Calculated properties

TPSS run on SrCO3 [P21/m], (010) surface, 5.1 Å film finished: ionization energy = 6.21 eV
DFT (PBEsol) run on Zr4AlGe7 [C2], neutral missing Ge atom (v_Ge) (site 3 of 5), 48-atom supercell (remark: doubtful: it relaxed to a cell whose proportions differ from the given one's by over 8%) finished: density of states within about 0.4 eV of the Fermi level = 0.279 states/eV per atom
rVV10 run on BaAuGe, slab model of the (11-20) surface, about 9 Å thick, orientation given in the ordered crystal's axes, with lanthanum in place of the outermost barium finished: density of states within about 0.2 eV of the Fermi level = 0.817 states/eV per atom
HSE06 hybrid DFT run on Sc6As5Te [C2/m], Y substituting for Sc (site 2 of 2), 1 in 18 finished: density of states within about 0.4 eV of the Fermi level = 0.177 states/eV per atom
r2SCAN meta-GGA run on PbCd3Se2Te2 [Pm], neutral Te-on-Pb antisite (Te_Pb), 32 atoms per supercell, pure elements as reference finished: defect formation energy = 2.07 eV
optB88-vdW run on Mg3RhPt2 [P-3m1], (10-10) face, 11.4 Å thick film (remark: doubtful: it includes the strain energy of another functional's geometry) finished: surface energy = 1.81 J/m2
v2-sregTM run on CrRh [P4/mmm], (110) face, 9.2 Å thick film finished: work function = 4.60 eV
optPBE-vdW run on CaY2Ag6 [P6/mmm], (10-10) face, 21.0 Å thick film finished: work function = 3.97 eV